First-principles data

With DFT (PBEsol), we obtain for Mg2Ti3GaO8 in R-3m a theoretical band gap of 0.00 eV.
With EAM (force field), we obtain for Ta5Au in C2/m (remark: doubtful: it relaxed to a cell whose proportions differ from the given one's by over 8%) a lowest optical-branch frequency at the BZ center (negative for an imaginary mode) of 67.95 cm⁻¹.
Calculations on GaAlAs2 in P-4m2 (+1.8% shear strain between [100] and [001]) with DFT (PBEsol) yield an average nearest-neighbor distance of 2.445 Å, a shortest bond length from As to its first coordination sphere of 2.442 Å and a longest As–X distance (X = first-shell neighbor) of 2.465 Å.
With r²SCAN+SOC, we obtain for CoRu2Sb in Fm-3m a D(E) averaged from about 0.2 eV below to about 0.2 eV above EF of 0.882 states/eV per atom, a maximum spin magnetic moment on a single atom of 1.915 μ_B and a maximum absolute site-resolved orbital moment m_orb of 0.096 μ_B.